Computed values

We ran DFT-PBEsol on LaNbAl<sub>4</sub> in F-43m, no. 216 (on the lattice of ScNbAl4) and found that its lowest ω<sub>opt</sub>(Γ) (< 0 if imaginary) is 126.7 cm^-1.
We ran DFT-PBEsol on Cd<sub>4</sub>Be<sub>2</sub>STe<sub>5</sub> in P3m1, no. 156 and found that its formation energy is -0.28 eV per atom.
When D03 Mn<sub>3</sub>Si (-1.2% uniaxial strain along [001]) is calculated with DFT-HSE06, the total magnetic moment per atom is 0.75 μB/atom.
We ran PET-OMAD-S (machine-learned potential) on PdMgF<sub>6</sub> in R-3, no. 148 (on the lattice of PdZnF6) and found that its lowest ω<sub>opt</sub>(Γ) (< 0 if imaginary) is 128.4 cm^-1.
When Ba<sub>3</sub>SiSe<sub>4</sub>O in R3m, no. 160 is calculated with DFT-r2SCAN, the electron effective mass is 0.68 m_0.
When Mg3BN3 in P4/mmm is calculated with r2SCAN+SOC, the electron effective mass is 0.30 m_0.
When CaAgSeI in R-3m, no. 166 (on the lattice of CaAgTeI) is calculated with HSE06+D3, the theoretical E<sub>gap</sub> is 2.36 eV.
When CsK2Br3 in Immm (at 6 GPa) is calculated with DFT-HSE06, the theoretical E<sub>g</sub> (direct) is 6.050 eV.
When Ti<sub>2</sub>VW in Fm-3m, no. 225 is calculated with DFT-r2SCAN, the near-Fermi-level density of states (DOS, window half-width ≈ 0.2 eV) is 1.110 states/eV per atom, the ⟨v<sub>F</sub>⟩ is 3.516 10⁵ m/s, the near-E<sub>F</sub> spin polarization is 3.02 % and the max. atomic spin moment m<sub>s</sub> is 2.149 μB.
We ran DFT-r2SCAN on Mg<sub>2</sub>CoZn<sub>2</sub>Cu in C2/m, no. 12 and found that its near-Fermi-level density of states (DOS, window half-width ≈ 0.4 eV) is 0.435 states/eV per atom, its ω<sub>max</sub>(Γ) of the simulation cell is 313.7 cm^-1 and its energy relative to the composition-weighted average of Mg<sub>2</sub>CoZn<sub>3</sub> and Mg<sub>2</sub>CoCu<sub>3</sub> in their R-3m forms is -28.82 meV atom⁻¹.
When LiMoOsAl in F-43m, no. 216 (+1.2% biaxial strain in the (001) plane) is calculated with DFT (LDA), the average volume per atom is 13.5 Å³/atom.
When HfCuIn in Immm, no. 71 is calculated with DFT-r2SCAN, the theoretical E<sub>gap</sub> is 0.00 eV.
When Mg<sub>2</sub>Cd<sub>2</sub>S<sub>3</sub>Se in P3m1, no. 156 is calculated with HISS, the theoretical E<sub>g</sub> (direct) is 2.768 eV.
We ran DFT-PBEsol on alpha-ThSi2-type LaGe<sub>2</sub> (+1% uniaxial strain along [001]) and found that its lowest ω<sub>opt</sub>(Γ) (< 0 if imaginary) is 56.28 cm^-1.
When NiAs-type ScTe (+3% uniaxial strain along [11-20]) is calculated with DFT-HSE06, the near-Fermi-level density of states (DOS, window half-width ≈ 0.2 eV) is 0.521 states/eV per atom.
We ran DFT-r2SCAN on Mg<sub>3</sub>In in P6<sub>3</sub>/mmc, no. 194 (on the lattice of Ti3In) and found that its ρ(300 K) is 6.5 micro-ohm cm.